Simulation summary

## SrCa2Ni (#63)
r²SCAN+rVV10 results
resistivity times mean free path along worst axis: 44.6 ×10⁻¹⁶ Ω m²